DFT results

Formula; System; Functional; Remark; Lower limit of the common logarithm of the Ru(0001)-to-SiO₂ uptake-rate ratio at 150 °C; Lower limit of the common logarithm of the Ru(0001)-to-SiO₂ uptake-rate ratio at 250 °C; Lower limit of the common logarithm of the Ru(0001)-to-SiO₂ uptake-rate ratio at 350 °C; Upper bound on log10 of the uptake-rate ratio, Ru(0001) to SiO₂, at 150 °C; Upper bound on log10 of the uptake-rate ratio, Ru(0001) to SiO₂, at 250 °C; Upper bound on log10 of the uptake-rate ratio, Ru(0001) to SiO₂, at 350 °C
clean Ru(0001) vs. amorphous SiO₂ with 4.1 OH/nm²; "initial uptake of (benzene)(1,3-cyclohexadiene)ruthenium after the inhibitor acetylacetone (enol) (100 Pa; a layer with a one-molecule gap in each cell wherever it stays), at 10 Pa precursor"; transition-state theory on optB88-vdW//r2SCAN+rVV10 (no better than guessing on published processes); "r2SCAN+rVV10 missed its lab check on sticking probabilities; first steps on ideal surfaces, not a film's selectivity; one patch of a glass that a learned potential made; the limits are for a further step that takes 1 s or no time; the slab has a lower form; this approach missed its lab check on selectivity; uptake on Ru(0001) is rough; uptake on SiO2 may be too low"; -0.2; -2.6; -2.8; 0.8; 4.5; 6.9